Formula & Symmetry & Case & Theory & Mean atomic volume [A^3/atom] \\
\hline
HfNbO₆Pb₂ & R3m, #160 & - & PBEsol & 13.7 \\
ordered Cs₀.₂₅K₀.₂₅Rb₀.₅LiTe & I4mm, #107 & biaxial ε∥ = -1.5%, (001) plane & PET-OMat-S (machine-learned potential) & 32.7 \\